Calculated properties

[PBEsol] CoNi5 (P4/mmm), (110) surface, 5.2 Å film: E_surf = 2.76 J/m^2